DFT-PBE gives the (10-11) surface of rhombohedral Bi [R-3m] (15.1 Å film) (remark: doubtful) an electronic density of states near the Fermi level (within about 0.2 eV) of 0.237 states/eV per atom.
DFT-r2SCAN predicts that WMoRu6 [P-6m2] has an electronic density of states near the Fermi level (within about 0.4 eV) of 0.932 states/eV per atom.
MACE-MPA-0 (machine-learned potential) predicts that orthorhombic TaTi2NbO8 [#47] has a formation energy of -2.96 eV atom⁻¹.
DFT-PBEsol gives SnSi3 [Pmn21] a volume per atom of 23.2 A^3/atom.